First-principles data

crystal; space group; functional; remark; E_f [eV atom⁻¹]
MgCd4Zn3Te8; P3m1; PBEsol+D3(BJ); doubtful: it includes the strain energy of another functional's geometry; -0.31